{"formula": "(101)-oriented tetragonal dimanganese boride surface", "sg": "#140", "case": "4.8 Å film", "xc": "PBE", "remark": "doubtful", "average DOS within approximately ±0.2 eV of the Fermi level [states/eV per atom]": 1.335}
{"formula": "(11-20)-oriented trigonal NiCuAl3 surface", "sg": "#156", "case": "8.1 Å film", "xc": "PBEsol", "average DOS within approximately ±0.2 eV of the Fermi level [states/eV per atom]": 0.327}
{"formula": "ScNb", "sg": "P-6m2", "case": "(11-20) surface, 9.2 Å film", "xc": "PBEsol", "average DOS within approximately ±0.2 eV of the Fermi level [states/eV per atom]": 1.345}
{"formula": "LuNi2B2C", "sg": "I4/mmm", "case": "(100) surface, 5.1 Å film", "xc": "r²SCAN", "average DOS within approximately ±0.2 eV of the Fermi level [states/eV per atom]": 0.514}
{"formula": "cobalt monosilicide", "case": "(110)-cut slab, about 10 Å thick, with Ir for the outermost Co", "xc": "WC", "average DOS within approximately ±0.2 eV of the Fermi level [states/eV per atom]": 0.478, "spin polarisation of the electronic states near the Fermi level [%]": 7.03, "maximum spin magnetic moment on a single atom [Bohr magnetons]": 0.633}
{"formula": "(100)-oriented orthorhombic AlB2N2P surface", "sg": "#44", "case": "3.8 Å film", "xc": "PBEsol", "average DOS within approximately ±0.2 eV of the Fermi level [states/eV per atom]": 0.379}
{"formula": "monoclinic W3Ge2Si4", "sg": "#12", "xc": "rSCAN", "remark": "doubtful", "average DOS within approximately ±0.2 eV of the Fermi level [states/eV per atom]": 0.093}
{"formula": "Zr2CN", "sg": "P4/mmm", "xc": "RPBE", "average DOS within approximately ±0.2 eV of the Fermi level [states/eV per atom]": 0.254, "mean Fermi velocity ⟨vF⟩ [10⁵ m/s]": 7.919}
{"formula": "(110)-oriented tetragonal CoNiCu surface", "sg": "#107", "case": "3.5 Å film", "xc": "PBEsol", "average DOS within approximately ±0.2 eV of the Fermi level [states/eV per atom]": 1.119, "spin polarisation of the electronic states near the Fermi level [%]": -67.31, "maximum spin magnetic moment on a single atom [Bohr magnetons]": 1.889}
{"formula": "(110)-oriented orthorhombic FePtNi2 surface", "sg": "#47", "case": "8.4 Å film", "xc": "r²SCAN", "average DOS within approximately ±0.2 eV of the Fermi level [states/eV per atom]": 0.852, "spin polarisation of the electronic states near the Fermi level [%]": -60.24, "maximum spin magnetic moment on a single atom [Bohr magnetons]": 3.256}
{"formula": "(111)-oriented cubic cobalt surface", "sg": "#225", "case": "6.0 Å film", "xc": "PBE", "average DOS within approximately ±0.2 eV of the Fermi level [states/eV per atom]": 1.251, "spin polarisation of the electronic states near the Fermi level [%]": -76.94, "maximum spin magnetic moment on a single atom [Bohr magnetons]": 1.757}
{"formula": "orthorhombic Y2AlSi2", "sg": "#71", "xc": "LDA", "average DOS within approximately ±0.2 eV of the Fermi level [states/eV per atom]": 0.474}
{"formula": "monoclinic Li2Ag5", "sg": "#12", "xc": "PBE", "average DOS within approximately ±0.2 eV of the Fermi level [states/eV per atom]": 0.294}
{"formula": "(100)-oriented orthorhombic TiNiGe2 surface", "sg": "#31", "case": "7.7 Å film", "xc": "PW91", "average DOS within approximately ±0.2 eV of the Fermi level [states/eV per atom]": 0.615}
{"formula": "tetragonal NaScHgCd", "sg": "#99", "xc": "LDA", "average DOS within approximately ±0.2 eV of the Fermi level [states/eV per atom]": 0.761, "mean Fermi velocity ⟨vF⟩ [10⁵ m/s]": 3.785}
{"formula": "(11-20)-oriented trigonal WAlN2 surface", "sg": "#156", "case": "7.4 Å film", "xc": "AM05", "average DOS within approximately ±0.2 eV of the Fermi level [states/eV per atom]": 0.177}
{"formula": "Fe2GaAs", "sg": "P21", "xc": "LDA", "average DOS within approximately ±0.2 eV of the Fermi level [states/eV per atom]": 1.115}
{"formula": "Fe3Ni", "case": "(111)-cut slab, about 8 Å thick, with Pt for the outermost Fe", "xc": "PBE", "average DOS within approximately ±0.2 eV of the Fermi level [states/eV per atom]": 0.799, "spin polarisation of the electronic states near the Fermi level [%]": -50.73, "maximum spin magnetic moment on a single atom [Bohr magnetons]": 2.767}
{"formula": "(10-10)-oriented hexagonal Sc2In surface", "sg": "#194", "case": "12.9 Å film", "xc": "LDA", "average DOS within approximately ±0.2 eV of the Fermi level [states/eV per atom]": 1.077}
{"formula": "PtCrSb2", "case": "(10-10)-cut slab, about 7 Å thick, with P for the outermost Sb", "xc": "PBEsol", "average DOS within approximately ±0.2 eV of the Fermi level [states/eV per atom]": 0.572, "spin polarisation of the electronic states near the Fermi level [%]": 23.49, "maximum spin magnetic moment on a single atom [Bohr magnetons]": 2.919}
{"formula": "Ni4As3Bi", "sg": "Imm2", "case": "(100) surface, 3.7 Å film", "xc": "LDA", "average DOS within approximately ±0.2 eV of the Fermi level [states/eV per atom]": 0.510}
{"formula": "monoclinic CoPdSi2", "sg": "#4", "xc": "PBE", "average DOS within approximately ±0.2 eV of the Fermi level [states/eV per atom]": 0.439}
{"formula": "(100)-oriented beta-tin-type indium antimonide surface", "case": "5.8 Å film", "xc": "PBEsol+D3(BJ)", "average DOS within approximately ±0.2 eV of the Fermi level [states/eV per atom]": 0.414}
{"formula": "TaSn2S3Se3", "sg": "Cm", "xc": "r²SCAN+D3(BJ)+SOC", "average DOS within approximately ±0.2 eV of the Fermi level [states/eV per atom]": 0.200}